Computed values

Ge-H scission by F⁻(aq) (SiGe model cluster: GeH(SiH3)2-H) (3 further explicit waters, etchant at 1 mol/L, direct path with no adduct) was studied in PBE0-D3(BJ)/SMD//B3LYP-D4 (remark: this method missed its lab check), where its ΔG(separated reactants → reactant complex) at 25 °C equals 36.2 kJ mol⁻¹, its ΔG(separated reactants → TS) at 25 °C for Ge–H rupture accompanied by Ge–O formation and H transfer equals 185.5 kJ mol⁻¹ and its G(product complex) − G(separated reactants) at 25 °C equals 68.6 kJ mol⁻¹.
Ti on Si's site at the 30° Shockley partial in Si [Fd-3m] (Burgers vector 1/6⟨112⟩, line along ⟨110⟩, glide plane (111), core structure: glide set, with its core atoms paired along the line, one defect per 15.4 Å of line) was studied in HSE06 on r2SCAN geometries (remark: the same calculation in r2SCAN missed its lab check), where its segregation energy to the dislocation for charge state 0, sign chosen so that positive means attraction equals 0.97 eV.
a single Ru adatom on Ru(0001) with Mg in a quarter of its top layer was studied in transition-state theory on PBEsol (remark: not checked against measurements; the added element's arrangement is assumed), where its hop frequency per pathway in the easiest direction at 25 °C equals 1.3e-20 s⁻¹, its hop frequency per pathway in the easiest direction at 100 °C equals 4.3e-14 s⁻¹, its hop frequency per pathway in the easiest direction at 250 °C equals 1.2e-06 s⁻¹ and its hop frequency per pathway in the easiest direction at 400 °C equals 0.017 s⁻¹.
The reaction N-H* + Si2Cl6 → N-SiCl3* + SiHCl3 (first ligand exchange; SiCl3 = trichlorosilyl) on β-Si3N4(0001), surface coverage 6.0 NH2 nm⁻² and 6.0 NH nm⁻² (1.50 nm² cell) was studied in rev-vdW-DF2//r2SCAN+rVV10 (remark: r2SCAN+rVV10 missed its lab check on barriers; a higher saddle may lie on the way), where its ΔETS with reactants at infinite separation as reference equals 0.51 eV and its reverse activation barrier measured from the adsorbed final state equals 1.99 eV.
Within r²SCAN, an O atom (bonded to 2 In and 2 Zn; to 1 In and 3 Zn without the defect; 2.96 Å from the defect) at an O vacancy holding two H (charge 0; as two H on metals; the missing O was bonded to 2 In and 2 Zn; nearest metals Zn at 1.9 Å, Zn at 2.3 Å, In at 2.4 Å, In at 2.6 Å and Zn at 2.7 Å) in amorphous InZnO_x (In/Zn = 1/3) (remark: such values missed their lab check; a learned potential made the glass; includes a lasting rearrangement of the glass) is found to have a ¹⁷O C_Q of -2.51 MHz and an asymmetry parameter η of the electric field gradient tensor of 0.79.
The reaction O-H* + Hf(MeCp)2Me2 → O-Hf(MeCp)2Me* + CH4 (Hf(MeCp)2Me2 = dimethylbis(methylcyclopentadienyl)hafnium) on methylated amorphous SiO2 (a model of SiOCH), with 2.8 Si-CH3 and 1.4 OH per nm² (1.45 nm² cell) was studied in HSE06-D3(BJ)//r2SCAN+rVV10 (remark: r2SCAN+rVV10 missed its lab check on barriers; one patch of a glass that a learned potential made; the slab may have a lower form), where its barrier height measured from the adsorbed state equals 0.49 eV and its ΔE‡ relative to the separated reactants equals -0.46 eV.
Within CCSD(T)//ωB97X-D3(BJ), the gas-phase DEA reaction BFCl + e⁻ → BF + Cl⁻ (remark: not checked against measurements) is found to have an Eth (thermochemical, 0 K) of -0.82 eV.
Within harmonic transition-state theory on optB88-vdW//rev-vdW-DF2, the surface reaction CH2CC* + O* ⟶ CHCC* + OH* on the Mo(110) slab (remark: the same calculation in rev-vdW-DF2 missed its lab check on barriers) is found to have a log10 of the forward rate constant in s⁻¹ at 200 °C, per site at unit coverages of -2.1, a log10 of the forward rate constant in s⁻¹ at 300 °C, per site at unit coverages of 0.5, a log10 of the forward rate constant in s⁻¹ at 400 °C, per site at unit coverages of 2.3 and a log10(k_rev/s⁻¹) at 300 °C, per site at unit coverages of 7.4.